DFT results

Formula & Symmetry & System & Method & Remark & Result \\
\hline
ZrSnSe₄ & P-3m1, No. 164 & temperature: 600, bands: hse06, carriers: electrons, doping: 19 & AMSET without the carriers' screening of phonons (r2SCAN's bands fitted to HSE06's, with spin-orbit coupling) & - & AMSET-predicted Seebeck coefficient α at 600 K for 10¹⁹ cm⁻³ electron doping -410 μV K⁻¹; AMSET-calculated power factor (PF) at 600 K, maximised over electron concentration 15.7 μW/(cm K²); AMSET-calculated best-axis power factor (PF) at 600 K, maximized over electron concentration 23.7 μW/(cm K²); AMSET peak σS² along the most favourable axis divided by σS² along the least favourable axis at equal n-type doping and 600 K 60.3; maximum n-type thermoelectric figure of merit at 600 K for an assumed κL 0.59 \\
BaIn₂Te₄ & Cccm, No. 66 & - & DD-RSH-CAM with spin-orbit coupling & - & theoretical band gap Eg 1.72 eV \\
(101)-oriented Y₂Ge₂O₇ surface & P4₃2₁2, No. 96 & - & r²SCAN & perhaps lowered by a distortion & surface energy σ 1.22 J/m2 \\
Sc₅S₇ & C2/m, No. 12 & - & r2SCAN+rVV10 & - & compression modulus 93 GPa \\
SmAg2Zn3 & P6/mmm & (30-31) surface & r²SCAN & - & work function φ 3.65 eV \\
BaY4Si5O17 & P21/m & (001) surface & r²SCAN & - & surface energy σ 1.26 J/m2 \\
Sr₃Ta₂O₈ & C2/c, No. 15 & - & r²SCAN & - & ρ 6.29 g/cc; formation energy with respect to competing phases 68 meV/atom; cohesive energy 6.63 eV/atom \\
Ba₃As₂P & P-62m, No. 189 & - & Boltzmann equation in r2SCAN & - & r2SCAN BTE coherent share of κ_lat at 300 K 4.89 %; max/min LTC anisotropy at 300 K (DFT-r2SCAN + BTE) 1.01; κ_lat along the lowest-conductivity axis (T = 300 K, BTE, r²SCAN) 2.41 W/(m·K); mean relative phonon linewidth at 300 K (r2SCAN) 2.0 %; directionally averaged lattice contribution to the thermal conductivity at 300 K (DFT, r2SCAN) 2.41 W/(m·K) \\
(0001)-oriented Sc₃Zr₂In₃ surface & P6₃/mcm, No. 193 & - & r²SCAN & - & surface energy σ 1.30 J/m2 \\
ordered Ge₀.₂₅Si₀.₇₅Te & R3m, No. 160 & - & HSE06 & - & theoretical band gap Eg 0.18 eV \\
Mg3HgO4 & Cm & - & HSE06 & - & theoretical band gap Eg 2.17 eV \\
strontianite (SrCO₃) & Pnma, No. 62 & (101) surface & r²SCAN & - & valence band maximum below the vacuum level 5.53 eV \\